Compound  Space group  Method  Remark  Heat of formation [eV atom⁻¹]  experimental value
TaMoN2  P-6  DFT (PBE)  -  -0.97  -
MoPtNi intermetallic  Imm2  DFT (PBE)  doubtful: it includes the strain energy of another functional's geometry  -0.23  -
rock-salt niobium monocarbide  Fm-3m  r2SCAN meta-GGA  doubtful: it includes the strain energy of another functional's geometry  -0.70  formation enthalpy -33.7 kcal/mol, or -0.731 eV/atom (B1, 298 K)
HfMoSeTe3  P3m1  PET-OMat-S (machine-learned potential)  doubtful: it includes the strain energy of another functional's geometry  -0.58  -
CuPdNiSn  F-43m  DFT (PBE)  -  -0.23  -
PbSc2ZrO6 (lead scandium zirconium oxide)  P21/c  DFT (PBE)  doubtful: it includes the strain energy of another functional's geometry  -2.80  -
Li2PdO2 (lithium palladium oxide)  Immm  r2SCAN meta-GGA  -  -1.50  -
Tl2SnGeCl6  Pm  SevenNet-0 (machine-learned potential)  -  -1.06  -